DFT results

When CaAg2Ge2 (I4/mmm) is calculated with PBEsol (remark: not checked against measurements), the electron-phonon coupling constant λ is 0.285, the transport e-ph coupling strength in the a direction, λ_tr,a is 0.287, the λ_tr,c is 0.268 and the Allen-Dynes logarithmic average phonon frequency is 12.6 meV.
When C49 ZrSi2 is calculated with PBEsol (remark: not checked against measurements), the electron-phonon coupling constant λ is 0.198, the transport e-ph coupling strength in the a direction, λ_tr,a is 0.193, the λ_tr along the b axis is 0.200, the λ_tr,c is 0.191 and the Allen-Dynes logarithmic average phonon frequency is 27.7 meV.
When Ca2MgPt2 (Immm) is calculated with r2SCAN (remark: not checked against measurements), the electron-phonon coupling constant λ is 0.220, the transport e-ph coupling strength in the a direction, λ_tr,a is 0.215, the λ_tr along the b axis is 0.231, the λ_tr,c is 0.203 and the Allen-Dynes logarithmic average phonon frequency is 12.9 meV.
When AlV2C MAX phase is calculated with r2SCAN (remark: not checked against measurements), the electron-phonon coupling constant λ is 0.372, the transport e-ph coupling strength in the a direction, λ_tr,a is 0.385, the λ_tr,c is 0.364 and the Allen-Dynes logarithmic average phonon frequency is 32.3 meV.
When α-ThSi2-type LaSi2 is calculated with r2SCAN (remark: not checked against measurements), the electron-phonon coupling constant λ is 0.542, the transport e-ph coupling strength in the a direction, λ_tr,a is 0.539, the λ_tr,c is 0.510 and the Allen-Dynes logarithmic average phonon frequency is 20.0 meV.
When D022 Pd3Nb (I4/mmm, tetragonal) is calculated with r²SCAN + spin-orbit coupling (remark: not checked against measurements), the electron-phonon coupling constant λ is 0.253, the transport e-ph coupling strength in the a direction, λ_tr,a is 0.248, the λ_tr,c is 0.237 and the Allen-Dynes logarithmic average phonon frequency is 16.8 meV.
We ran PBEsol on LuNi4B (lutetium nickel boride) (P6/mmm, hexagonal) (remark: not checked against measurements) and found that its electron-phonon coupling constant λ is 0.228, its transport e-ph coupling strength in the a direction, λ_tr,a is 0.217, its λ_tr,c is 0.233 and its Allen-Dynes logarithmic average phonon frequency is 18.2 meV.
When L12 Ru3Nb is calculated with r2SCAN (remark: not checked against measurements), the electron-phonon coupling constant λ is 0.808, the transport e-ph coupling strength λ_tr is 0.778 and the Allen-Dynes logarithmic average phonon frequency is 17.3 meV.
We ran r2SCAN on the La-Pt compound LaPt (Cmcm, orthorhombic) (remark: not checked against measurements) and found that its electron-phonon coupling constant λ is 0.463, its transport e-ph coupling strength in the a direction, λ_tr,a is 0.452, its λ_tr along the b axis is 0.454, its λ_tr,c is 0.434 and its Allen-Dynes logarithmic average phonon frequency is 8.33 meV.
We ran PBEsol on SrCu2Si2 (strontium copper silicide) (I4/mmm, tetragonal) (remark: not checked against measurements) and found that its electron-phonon coupling constant λ is 0.279, its transport e-ph coupling strength in the a direction, λ_tr,a is 0.297, its λ_tr,c is 0.285 and its Allen-Dynes logarithmic average phonon frequency is 20.1 meV.
We ran RPBE on PtIn2 (Fm-3m) (remark: not checked against measurements) and found that its electron-phonon coupling constant λ is 0.359, its transport e-ph coupling strength λ_tr is 0.331 and its Allen-Dynes logarithmic average phonon frequency is 9.59 meV.
When YRh2Si2 (I4/mmm) is calculated with PBEsol (remark: not checked against measurements), the electron-phonon coupling constant λ is 0.295, the transport e-ph coupling strength in the a direction, λ_tr,a is 0.313, the λ_tr,c is 0.296 and the Allen-Dynes logarithmic average phonon frequency is 23.2 meV.
When Heusler InNi2Sc is calculated with r²SCAN + spin-orbit coupling (remark: not checked against measurements), the electron-phonon coupling constant λ is 0.340, the transport e-ph coupling strength λ_tr is 0.382 and the Allen-Dynes logarithmic average phonon frequency is 13.0 meV.
We ran PBEsol on Ti3AlC2 (titanium aluminum carbide) (P6_3/mmc, hexagonal) (remark: not checked against measurements) and found that its electron-phonon coupling constant λ is 0.187, its transport e-ph coupling strength in the a direction, λ_tr,a is 0.196, its λ_tr,c is 0.192 and its Allen-Dynes logarithmic average phonon frequency is 37.1 meV.
We ran r2SCAN on the Sc-Pd compound ScPd (Pm-3m, cubic) (remark: not checked against measurements) and found that its electron-phonon coupling constant λ is 0.336, its transport e-ph coupling strength λ_tr is 0.439 and its Allen-Dynes logarithmic average phonon frequency is 11.2 meV.
We ran PBEsol on the Mg-Ag-Cd compound MgAg2Cd (Fm-3m, cubic) (remark: not checked against measurements) and found that its electron-phonon coupling constant λ is 0.279, its transport e-ph coupling strength λ_tr is 0.290 and its Allen-Dynes logarithmic average phonon frequency is 9.00 meV.